{"formula": "Cl at the Σ5 (210)[001] symmetric tilt grain boundary in fcc Au", "case": "substituting for Au 1.4 Å from the boundary plane, one solute atom per 0.76 nm²", "xc": "DFT-r2SCAN", "remark": "this method missed its lab check", "dopant or impurity segregation energy, bulk Au substitutional site as zero (negative if trapped) [eV]": -0.68}